DFT results

Crystal  Space group  Case  Functional  Remark  Result
amorphous InGaZnO<sub>4</sub> with a low mass density of 4.75 g cm⁻³  -  O atom (of a hydroxyl; neighbours Zn at 2.08 Å (which has 4 O), In at 2.20 Å (5 O), In at 2.21 Å (6 O); H at 0.975 Å; 0.98 Å from the defect) at interstitial H (charge -1; as a hydroxyl; nearest metals In at 2.5 Å, Zn at 2.5 Å, In at 2.8 Å, Ga at 2.9 Å and In at 3.0 Å)  HSE06 ΔSCF on r2SCAN geometries  a learned potential made the glass; metals trap two of the electrons, and in HSE06 such forms are almost never as stable as charge +1; without the cell's charged background, about 0.2 eV higher per unit of positive charge  O 1s chemical shift in binding energy, referenced to the average of all O sites in the defect-free film 1.62 eV
alpha-Al2O3  R-3c  Bi on Al's site, charge 0, atom: O with 3 Al at 1.80 to 1.93 Å, 1 Bi at 2.15 Å and 1 O at 2.30 Å, 2.1 Å from the defect  HSE06 ΔSCF on r2SCAN geometries  such values missed their lab check  O 1s BE shift vs. pristine crystal -0.58 eV